Compound, Symmetry, System, Method, Minimum W–W distance at maximum stress among atoms that are neighbors in the unstrained crystal [angstrom], d_max(W–W) at peak stress over the neighbour pairs of the undeformed lattice [angstrom]
tungsten, Im-3m, "under uniaxial tension along [111], all other stress components relaxed", DFT-r2SCAN, 2.69, 3.43